Simulation summary

SrCoF₄ (space group Cmcm, no. 63); DFT-PBEsol; V/N 14 Å³/atom
chalcopyrite copper aluminum ditelluride; DFT-HSE06; calculated E_gap 2.2 eV [measured: band gap = 2.06 eV (approximate)]